DFT results

Cr3Si on InAlAs2(001) was studied in r2SCAN with HSE06 band edges (remark: this method failed a lab check: a barrier's change between two contacts on one III–V crystal; this method failed a lab check: a barrier's change between two nitrides or other such compounds on Si or Ge), where its electron barrier equals 0.566 eV and its hole barrier equals 0.794 eV.
Within r2SCAN+rVV10, Li₂O(111) (Fm3̄m) covered by SrIn₂O₄(001) (Pnma), fit 2 is found to have a work of separation of 0.828 J/m², a shortest distance across of 1.81 Å and an interface dipole of 0.618 eV.
Within HSE06 with spin–orbit coupling, the junction between AlₓGa₁₋ₓN (x = 0.1875) and In₀.₁₂₅Al₀.₆₂₅Ga₀.₂₅N on Al₀.₁₈₇₅Ga₀.₈₁₂₅N(0001) (remark: this method failed a lab check: barrier for holes) is found to have a hole barrier from the first layer into the second of 0.127 eV.
Within r2SCAN+rVV10 with HSE06 band edges, Sr₃GeO(010) (Pnma) deposited on SrO(100) (Fm3̄m) is found to have a valence offset (film less substrate) of 3.47 eV and a conduction offset (film less substrate) of -0.644 eV.
LaSeF(101̄2) (P6₃/mmc) covered by Ta₃B₂(111) (P4/mbm), fit 2 was studied in r2SCAN+rVV10 (remark: this method failed a lab check: work of separation), where its work of separation equals 1.90 J/m².
the YOI/BiTeI vdW heterojunction was studied in HSE06 with r2SCAN's spin-orbit shift, where its computed lower sheet's gap equals 1.17 eV and its computed upper sheet's gap equals 4.44 eV.
Within r2SCAN+rVV10 with HSE06 band edges, GeS(100) (Pnma) deposited on CdCN₂(011̄2) (R3̄m), fit 2 is found to have a valence offset (film less substrate) of 0.670 eV and a conduction offset (film less substrate) of -1.24 eV.
an AlY gate electrode on ZrO₂ was studied in r2SCAN meta-GGA (remark: a learned potential made the glass), where its work function of the parted electrode equals 3.00 eV and its unrelaxed work of separation equals 3.59 J/m².
SrMg₂As₂(101̄1) (P3̄m1) covered by GaN(110) (F4̄3m) was studied in r2SCAN+rVV10, where its work of separation equals 1.02 J/m², its shortest distance across equals 2.03 Å and its interface dipole equals 1.46 eV.
Mo₂N (I4₁/amd, tetragonal) was studied in r2SCAN meta-GGA, where its bulk modulus equals 319 GPa. Experiment gives Mo2N (phase not stated) a bulk modulus of 301 GPa.
Within r2SCAN+rVV10, InGaAs₂(100) (P4̄m2) [zincblende (110)] covered by Ni₃Sn₄(001) (C2/m) (remark: this method failed a lab check: work of separation) is found to have a work of separation of 1.20 J/m².
bilayer SnCPH3O3 was studied in r2SCAN+rVV10, where its work of separation equals 0.196 J/m², its shear stiffness equals 12.8 GPa/nm and its gap between the layers' outermost nuclei equals 0.839 Å.